Pb$_2$SrF$_6$ (space group Immm) was studied in SevenNet-0 (machine-learned potential), where its min. optical phonon freq. at Γ (imag. as negative) equals 51.31 1/cm.